[HSE06 hybrid DFT] RbNa2InBr4 [P2/m]: computed bandgap = 3.50 eV
[r2SCAN+rVV10] Rb3Ce2MnS6 [C2/m]: computed bandgap = 0.00 eV
[HSE06 hybrid DFT] La2Pa2Se7 [Imm2]: computed bandgap = 0.64 eV
[HSE06 hybrid DFT] Rh2NiSn [I4/mmm]: computed bandgap = 0.00 eV
[HSE06 hybrid DFT] Sr2Ca2Cu3GaO9 [Ima2]: computed bandgap = 0.00 eV
[r2SCAN meta-GGA] SrMgAu [Pnma]: computed bandgap = 0.00 eV
[HSE06 hybrid DFT] HgMnGa4S8 [P-4]: computed bandgap = 2.94 eV
[HSE06 hybrid DFT] FrGeCl3 [R3m]: computed bandgap = 2.62 eV
[HSE06 hybrid DFT] KRa2Cr2F11 [I4/mmm]: computed bandgap = 5.85 eV
[HSE06 hybrid DFT] HgThF6 [Fm-3m]: computed bandgap = 5.69 eV
[HSE06 hybrid DFT] Ba5WN5 [C2/m]: computed bandgap = 0.54 eV
[HSE06 hybrid DFT] Rb2Pu3ZrO12 [Cm]: computed bandgap = 1.98 eV
[HSE06 hybrid DFT] BaPdIn2Sn [I4mm]: computed bandgap = 0.00 eV
[HSE06 hybrid DFT] CsCr(SeO4)2 [P-3]: computed bandgap = 4.83 eV
[HSE06 hybrid DFT] LaRh3 [P63/mmc]: computed bandgap = 0.00 eV; vs lab value: band gap = 0 eV (CeNi3 type, a metal, no gap)
[HSE06 hybrid DFT] Rb2LiSbBr6 [Fm-3m]: computed bandgap = 2.98 eV